Simulation summary

[rSCAN] SnGe3O8 (space group Immm) (remark: doubtful: it includes the strain energy of another functional's geometry): mixing enthalpy with respect to P42/mnm SnO2 and P42/mnm GeO2 = 38.88 meV atom⁻¹